Relaxed structures from a DFT study of these cases:
- bis(cyclopentadienyl)ruthenium adsorbed on hydroxylated wurtzite ZnO(0001), with 5.6 bridging OH per nm²
- the reaction RuCp2 → Ru(C5H5)* + C5H5* (RuCp2 = bis(cyclopentadienyl)ruthenium) on hydroxylated wurtzite ZnO(0001), with 5.6 bridging OH per nm²
- the reaction O-H* + RuCp2 → O-Ru(C5H5)* + CpH (RuCp2 = bis(cyclopentadienyl)ruthenium) on hydroxylated wurtzite ZnO(0001), with 5.6 bridging OH per nm²

They can include metastable forms and reference structures, such as a clean host or a free molecule. Learned potentials proposed many of the starting structures, and made any amorphous part.

A slab (C10H22O54RuZn48), relaxed in r2SCAN+rVV10 with the first 54 atoms held:
135
Lattice="11.174 0 0 -5.587 9.677 0 0 0 32.5" pbc="T T F"
H 0.863 1.576 6
H 6.45 1.576 6
H 0.863 4.802 6
H 6.45 4.802 6
H 0.863 8.027 6
H 6.45 8.027 6
O 0.86 1.577 6.964
O 6.447 1.577 6.964
O 3.672 3.197 6.997
O 9.259 3.197 6.997
O 0.86 4.803 6.964
O 6.447 4.803 6.964
O -1.915 6.423 6.997
O 3.672 6.423 6.997
O 0.86 8.028 6.964
O 6.447 8.029 6.964
O -1.915 9.648 6.997
O 3.672 9.648 6.997
Zn 4.475 1.585 7.592
Zn 10.062 1.585 7.592
Zn 1.898 3.19 7.625
Zn 7.486 3.19 7.625
Zn -1.112 4.81 7.592
Zn 4.475 4.81 7.592
Zn -3.688 6.416 7.625
Zn 1.898 6.416 7.625
Zn -1.112 8.036 7.592
Zn 4.475 8.036 7.592
Zn -3.688 9.642 7.625
Zn 1.898 9.642 7.625
O 4.606 1.587 9.586
O 10.193 1.587 9.586
O 1.752 3.179 9.559
O 7.339 3.179 9.559
O -0.981 4.812 9.586
O 4.606 4.812 9.586
O 1.752 6.405 9.559
O 7.339 6.405 9.559
O -0.981 8.038 9.586
O 4.606 8.038 9.586
O -3.836 9.63 9.559
O 1.752 9.63 9.559
Zn 3.638 3.2 10.166
Zn 9.225 3.2 10.166
Zn -1.949 6.425 10.166
Zn 3.638 6.425 10.166
Zn -1.949 9.651 10.166
Zn 3.638 9.651 10.166
Zn 0.864 1.565 10.272
Zn 6.451 1.565 10.272
Zn 0.864 4.791 10.272
Zn 6.451 4.79 10.272
Zn 0.864 8.016 10.272
Zn 6.451 8.016 10.272
O 3.583 3.196 12.112
O 9.181 3.254 12.127
O -1.951 6.425 12.123
O -1.964 9.609 12.146
O 3.594 9.659 12.12
O 0.883 1.523 12.211
O 6.467 1.59 12.219
O 6.429 4.769 12.203
O 3.563 6.445 12.156
O 6.45 8.007 12.209
O 0.903 4.806 12.266
O 0.891 8.024 12.27
Zn 10.132 1.617 12.648
Zn 4.552 1.589 12.682
Zn 4.531 4.814 12.704
Zn 4.549 8.052 12.719
Zn -1.012 4.83 12.78
Zn 7.385 6.374 12.827
Zn -1.016 8.006 12.801
Zn 1.783 3.139 12.898
Zn 7.373 3.198 12.943
Zn -3.785 9.591 12.904
Zn 1.795 9.673 12.925
Zn 1.778 6.419 12.998
O 4.475 1.624 14.598
O 10.111 1.706 14.554
O 4.439 4.848 14.622
O -0.981 4.896 14.721
O 4.561 8.127 14.656
O 7.384 6.308 14.751
O -1.004 7.971 14.763
O 7.418 0.104 14.914
O 1.761 2.945 14.869
O 7.367 3.222 14.931
O -3.763 9.486 14.916
O 1.776 6.495 15.189
Zn 9.33 0.085 15.339
Zn -1.862 9.655 15.314
Zn 0.687 1.37 15.408
Zn 3.64 3.241 15.381
Zn 9.25 3.255 15.381
Zn 3.798 6.501 15.394
Zn 6.391 7.878 15.445
Zn 6.219 1.684 15.539
Zn 6.252 4.807 15.548
Zn -1.998 6.405 15.486
Zn 0.768 8.256 15.543
Zn 0.673 4.425 15.587
O 5.467 6.458 16.6
O 5.27 0.145 16.681
O 5.25 3.249 16.687
O 10.758 0.32 16.778
O -0.588 3.23 16.882
O 2.057 4.673 17.015
H 10.538 1.061 17.362
Ru 1.982 6.659 17.35
H -0.853 6.197 17.518
H 5.684 6.466 17.54
H 5.144 0.281 17.623
H 5.188 3.343 17.641
C -1.934 6.332 17.623
H 1.906 9.628 17.624
H -0.809 3.743 17.665
H 1.897 4.142 17.801
H -2.1 8.569 17.772
H 4.248 8.361 17.908
C -2.511 7.597 18.01
C 2.061 8.698 18.148
H 8.546 4.249 18.16
C -2.777 5.32 18.208
C 3.304 8.03 18.322
C -3.657 7.356 18.752
C 1.057 7.912 18.797
H -0.007 8.098 18.809
C 7.363 5.948 18.885
C 3.081 6.868 19.14
H -4.326 8.112 19.143
H 6.573 5.445 19.431
H 3.835 6.149 19.426
C 1.693 6.8 19.446
H 1.193 6.041 20.028

A slab (C5H16O54RuZn48), relaxed in r2SCAN+rVV10 with the first 54 atoms held:
124
Lattice="11.174 0 0 -5.587 9.677 0 0 0 32.5" pbc="T T F"
H 0.863 1.576 6
H 6.45 1.576 6
H 0.863 4.802 6
H 6.45 4.801 6
H 0.863 8.027 6
H 6.45 8.027 6
O 0.86 1.577 6.964
O 6.447 1.577 6.964
O 3.672 3.197 6.997
O 9.259 3.197 6.997
O 0.86 4.803 6.964
O 6.447 4.803 6.964
O -1.915 6.423 6.997
O 3.672 6.423 6.997
O 0.86 8.028 6.964
O 6.447 8.029 6.964
O -1.915 9.648 6.997
O 3.672 9.649 6.997
Zn 4.475 1.585 7.592
Zn 10.062 1.585 7.592
Zn 1.898 3.19 7.625
Zn 7.486 3.19 7.625
Zn -1.112 4.81 7.592
Zn 4.475 4.81 7.592
Zn -3.689 6.416 7.625
Zn 1.899 6.416 7.625
Zn -1.112 8.036 7.592
Zn 4.475 8.036 7.592
Zn -3.689 9.642 7.625
Zn 1.898 9.642 7.625
O 4.606 1.587 9.586
O 10.193 1.587 9.586
O 1.751 3.179 9.559
O 7.339 3.179 9.559
O -0.981 4.812 9.586
O 4.606 4.812 9.586
O 1.752 6.405 9.559
O 7.339 6.405 9.559
O -0.981 8.038 9.586
O 4.606 8.038 9.586
O -3.836 9.63 9.559
O 1.751 9.63 9.559
Zn 3.638 3.2 10.166
Zn 9.225 3.2 10.166
Zn -1.949 6.425 10.166
Zn 3.638 6.425 10.166
Zn -1.949 9.651 10.166
Zn 3.638 9.651 10.166
Zn 0.864 1.565 10.272
Zn 6.451 1.565 10.272
Zn 0.864 4.791 10.272
Zn 6.451 4.79 10.272
Zn 0.864 8.016 10.272
Zn 6.451 8.016 10.272
O 3.591 3.183 12.138
O 9.162 3.215 12.132
O -2.016 6.43 12.11
O 3.57 6.419 12.144
O -1.984 9.653 12.108
O 3.616 9.671 12.129
O 0.883 1.561 12.24
O 6.468 1.59 12.226
O 0.889 4.794 12.248
O 6.458 4.781 12.233
O 0.914 8.026 12.225
O 6.452 7.999 12.22
Zn -1.017 8.032 12.648
Zn 4.566 1.571 12.722
Zn 10.135 1.62 12.705
Zn -1.043 4.829 12.683
Zn 4.551 4.806 12.699
Zn 4.543 8.036 12.695
Zn 1.793 3.172 12.934
Zn 7.363 6.391 12.942
Zn -3.782 9.595 12.887
Zn 1.798 9.663 12.923
Zn 7.367 3.183 12.995
Zn 1.769 6.415 12.978
O -1.008 8.039 14.546
O 4.512 1.54 14.649
O 10.15 1.718 14.649
O 4.481 4.804 14.633
O -1.058 4.926 14.601
O 4.505 8.062 14.629
O 7.461 0.03 14.892
O 7.348 6.383 14.931
O -3.764 9.538 14.873
O 1.786 3.119 14.99
O 7.385 3.191 14.994
O 1.743 6.403 15.046
Zn 9.337 0.056 15.312
Zn 3.724 3.163 15.345
Zn 3.696 6.439 15.34
Zn -1.921 6.517 15.331
Zn 0.768 1.444 15.356
Zn -1.877 3.326 15.391
Zn -1.849 9.589 15.378
Zn 0.689 4.74 15.471
Zn 6.269 7.984 15.527
Zn 0.737 8.105 15.511
Zn 6.254 1.515 15.644
Zn 6.244 4.78 15.575
O 10.916 0.097 16.658
O 5.269 3.164 16.715
O 5.274 6.438 16.702
O -0.076 9.494 16.712
O -0.54 3.858 16.87
O -0.823 6.919 16.994
H -0.234 3.226 17.527
H 10.818 0.15 17.613
H -0.829 6.148 17.575
H 5.152 3.121 17.668
H 5.144 6.433 17.654
H 2.146 1.083 17.761
Ru -1.406 8.749 17.944
H -4.25 8.194 18.096
C 2.596 0.365 18.434
C -3.433 8.673 18.617
C 3.684 0.609 19.32
H 4.22 1.537 19.449
C -2.618 8.077 19.617
H -2.684 7.06 19.972
C -1.649 9.05 20.015
H -0.849 8.883 20.721

A slab (C10H22O54RuZn48), relaxed in r2SCAN+rVV10 with the first 54 atoms held:
135
Lattice="11.174 0 0 -5.587 9.677 0 0 0 32.5" pbc="T T F"
H 0.863 1.576 6
H 6.45 1.576 6
H 0.863 4.802 6
H 6.45 4.801 6
H 0.863 8.027 6
H 6.45 8.027 6
O 0.86 1.577 6.964
O 6.447 1.577 6.964
O 3.672 3.197 6.997
O 9.259 3.197 6.997
O 0.86 4.803 6.964
O 6.447 4.803 6.964
O -1.915 6.423 6.997
O 3.672 6.423 6.997
O 0.86 8.028 6.964
O 6.447 8.029 6.964
O -1.915 9.648 6.997
O 3.672 9.649 6.997
Zn 4.475 1.585 7.592
Zn 10.062 1.585 7.592
Zn 1.898 3.19 7.625
Zn 7.486 3.19 7.625
Zn -1.112 4.81 7.592
Zn 4.475 4.81 7.592
Zn -3.689 6.416 7.625
Zn 1.899 6.416 7.625
Zn -1.112 8.036 7.592
Zn 4.475 8.036 7.592
Zn -3.689 9.642 7.625
Zn 1.898 9.642 7.625
O 4.606 1.587 9.586
O 10.193 1.587 9.586
O 1.751 3.179 9.559
O 7.339 3.179 9.559
O -0.981 4.812 9.586
O 4.606 4.812 9.586
O 1.752 6.405 9.559
O 7.339 6.405 9.559
O -0.981 8.038 9.586
O 4.606 8.038 9.586
O -3.836 9.63 9.559
O 1.751 9.63 9.559
Zn 3.638 3.2 10.166
Zn 9.225 3.2 10.166
Zn -1.949 6.425 10.166
Zn 3.638 6.425 10.166
Zn -1.949 9.651 10.166
Zn 3.638 9.651 10.166
Zn 0.864 1.565 10.272
Zn 6.451 1.565 10.272
Zn 0.864 4.791 10.272
Zn 6.451 4.79 10.272
Zn 0.864 8.016 10.272
Zn 6.451 8.016 10.272
O 3.601 3.163 12.142
O 9.194 3.218 12.118
O 3.57 6.411 12.14
O -1.995 6.468 12.131
O -1.976 9.623 12.126
O 3.583 9.67 12.138
O 0.874 1.555 12.234
O 6.469 1.592 12.237
O 0.908 4.782 12.238
O 6.453 4.81 12.219
O 0.914 8.02 12.227
O 6.426 8.002 12.212
Zn 4.561 1.548 12.729
Zn 10.13 1.601 12.706
Zn -1.023 4.845 12.652
Zn 4.543 4.802 12.694
Zn 4.522 8.036 12.697
Zn -0.981 8.044 12.763
Zn 1.796 3.156 12.925
Zn 7.39 3.217 12.903
Zn 7.364 6.416 12.924
Zn -3.794 9.589 12.869
Zn 1.77 6.414 12.988
Zn 1.771 9.64 12.968
O 4.49 4.776 14.628
O -1.02 4.924 14.564
O 4.448 8.059 14.631
O 4.546 1.492 14.674
O 10.125 1.686 14.653
O -0.893 8.083 14.687
O -3.815 9.512 14.84
O 7.443 3.305 14.895
O 7.35 6.425 14.911
O 7.367 0.068 14.951
O 1.807 3.059 14.977
O 1.76 6.335 15.017
Zn 9.276 0.04 15.322
Zn 3.741 3.13 15.34
Zn -1.832 3.335 15.347
Zn 3.681 6.409 15.339
Zn -1.922 6.512 15.29
Zn 0.748 1.415 15.378
Zn 6.365 1.71 15.39
Zn 0.733 4.694 15.417
Zn -1.935 9.575 15.407
Zn 6.256 4.833 15.542
Zn 6.218 7.994 15.539
Zn 0.731 7.974 15.821
O 10.889 0.07 16.665
O 5.372 3.143 16.653
O 5.261 6.435 16.681
O -0.505 3.826 16.841
O -0.877 6.63 16.952
H -0.732 5.724 17.272
O -1.612 9.427 17.31
H 7.612 0.907 17.393
H -0.215 3.206 17.516
H 2.479 7.95 17.533
H 10.751 0.132 17.615
H 4.705 0.324 17.58
H 5.316 3.038 17.608
H 5.168 6.464 17.637
C 1.512 8.414 17.757
H 7.447 5.99 17.945
C 7.071 0.173 17.984
H -4.349 8.508 18.567
Ru -1.557 7.757 18.653
C -3.332 6.539 18.789
C 0.749 7.85 18.882
C 6.287 0.471 19.071
C -3.672 7.876 19.126
H 0.907 6.841 19.239
H 6.068 1.462 19.449
H -1.895 5.084 19.748
C -2.326 6.073 19.713
C 0.235 8.917 19.658
C -2.891 8.275 20.258
C -2.061 7.15 20.611
H -0.107 8.858 20.68
H -2.938 9.225 20.767
H -1.356 7.117 21.429
